Simulation summary

Crystal; Space group; Case; Method; Remark; Result
WMo₁₀ intermetallic; C2/m, No. 12; (100) slab, 14.3 Å thick; r²SCAN; -; surface formation energy 3.27 J m-2
Ta₂W₄Mo intermetallic; Cm, No. 8; (010) slab, 4.5 Å thick; PET-OMat-S (machine-learned potential); -; surface formation energy 2.83 J m-2
rubidium cobalt fluoride (Rb₂CoF₆); Fm3̄m, No. 225; -; PBEsol+SOC; -; magnetization M 0.11 μ_B/atom
molybdenum copper telluride (MoCu₃Te₄); P4̄3m, No. 215; P-on-Te substitution, 1/16 substitution; HSE; -; DOS within ~0.4 eV of EF 0.490 states/eV per atom
calcium platinum phosphide (Ca₂PtP); Amm2, No. 38; -; r²SCAN+SOC; -; "DOS within ~0.2 eV of EF 0.547 states/eV per atom; mean Fermi velocity ⟨vF⟩ 3.007 10⁵ m/s"
L12 Ni3Ge; Pm-3m; Re substituting for Ni, 1 in 24; GAM; -; DOS within ~0.4 eV of EF 0.813 states/eV per atom
nickel copper tin antimonide (Ni₆Cu₃Sn₂Sb); P3̄m1, No. 164; (101̄0) slab, 10.8 Å thick; r²SCAN+rVV10; -; surface formation energy 1.75 J m-2
ordered CdSe₀.₂Te₀.₈; I4̄m2, No. 119; -; LDA; doubtful: it includes the strain energy of another functional's geometry; formation enthalpy -0.37 eV per atom
BaFeO₆I; P312, No. 149; (112̄0) slab, 5.2 Å thick; GGA-PBEsol; "not the ground state; doubtful"; surface formation energy 0.20 J m-2
yttrium copper oxide (YCu₃O₄); Pm3̄n, No. 223; neutral vacant Y site, 32 atoms per supercell, pure elements as reference; GGA-PBEsol; -; formation energy 7.51 eV
TiNbRu₃Al intermetallic; Amm2, No. 38; -; r²SCAN; -; DOS within ~0.2 eV of EF 0.173 states/eV per atom
Na2ScAgCl6; R3; -; DD-RSH-CAM; -; "theoretical widest DOS gap near the Fermi level EF 6.888 eV; theoretical occupied-unoccupied gap 6.888 eV"
M-YTaO4; C2/c; Fe substituting for Ta, 1 in 4; GGA-PBEsol; -; substitution energy 7.41 eV
ZrMoSi₄C₆; Pmm2, No. 25; Nb-on-Zr substitution, 1/4 substitution; r²SCAN+rVV10; -; DOS within ~0.4 eV of EF 0.208 states/eV per atom
rubidium thallium indium iodide (Rb₂TlInI₄); P2/m, No. 10; Br-on-I substitution (next to 2 In, 3 Rb and 1 Tl), 1/16 substitution; HSE; -; substitution energy -0.35 eV
niobium tin sulfide (NbSn₂S₆); -; neutral vacant Nb site in a sheet, 36 atoms per supercell, pure elements as reference; HSE; doubtful: it includes the strain energy of another functional's geometry; formation energy 7.63 eV
TiNi₄Cu intermetallic; F4̄3m, No. 216; -; r²SCAN+SOC; -; DOS within ~0.4 eV of EF 0.692 states/eV per atom
ordered CoIn₀.₁₂₅Ga₀.₁₂₅Al₀.₇₅; Fmmm, No. 69; -; r²SCAN; -; average distance between In and its 8 nearest neighbours 2.517 Å
barium lanthanum palladium phosphide (BaLaPd₂P₂); P3̄m1, No. 164; -; MACE-MPA-0 (machine-learned potential); -; "isotropic shear modulus μ (Hill approximation) 29.45 GPa; Young's modulus E in the Hill approximation 78.48 GPa; elastic stiffness constant C11 132.2 GPa; elastic stiffness constant C12 71.46 GPa; elastic stiffness constant C13 52.03 GPa; elastic stiffness constant C33 100.7 GPa"
BaCoTe₂O₈; C2/m, No. 12; (100) slab, 12.7 Å thick; GGA-PBEsol; -; surface formation energy 0.20 J m-2
zirconium silver sulfide (Zr₃Ag₃S₈); R3̄m, No. 166; -; TM; -; DOS within ~0.4 eV of EF 0.288 states/eV per atom
copper gold oxide (CuAuO₂); P6₃/mmc, No. 194; S-on-O substitution, 1/16 substitution; r²SCAN+rVV10; doubtful: it includes the strain energy of another functional's geometry; substitution energy 1.93 eV
B1 scandium(III) nitride; -; neutral native N interstitial, periodic cell with 32 atoms; r²SCAN; doubtful: a missing or small moment may come from starting with too little spin, or none; DOS within ~0.4 eV of EF 0.153 states/eV per atom
Ca2Mg3Pd; R-3m; -; r²SCAN; -; formation enthalpy -0.29 eV per atom